First-principles data

CaSrICl3 in R3m was studied in DFT (r2SCAN) (remark: doubtful), where its average electron effective mass equals 0.89 m_e.

SrInO₆I in P312, #149 was studied in DFT (PBEsol), where its average electron effective mass equals 0.48 m_e.

Within DFT (PBEsol), CsKPdI₃Cl in Pm, #6 is found to have an average electron effective mass of 0.66 m_e.

Within DFT (LDA), SrSbO₂Cl in Cmcm, #63 is found to have an average electron effective mass of 0.69 m_e.

Ba₂MgS₂Br₂ in I4/mmm, #139 was studied in GLLB-SC, where its average electron effective mass equals 0.77 m_e.

VCoGe in F-43m, #216 was studied in DFT (PBEsol), where its average electron effective mass equals 0.38 m_e.

Lu₄O₄H₃F in Pm, #6 was studied in DFT (r2SCAN) (remark: doubtful), where its average electron effective mass equals 1.53 m_e.

Within AM05, Rb2TlSbO4 in Imm2 is found to have an average electron effective mass of 0.74 m_e.

Within DFT (r2SCAN), CsZnSb in R3m, #160 is found to have an average electron effective mass of 0.38 m_e.

LiSr2AuO4 in P4/mmm was studied in PBEsol+U+D3(BJ), where its average electron effective mass equals 1.05 m_e.

ordered Mg₀.₅Cd₀.₅SiP₂ in I-4, #82 was studied in GLLB-SC, where its average electron effective mass equals 0.41 m_e.

Ge₂SO₃ in Cm, #8 was studied in DFT (LDA), where its average electron effective mass equals 0.35 m_e.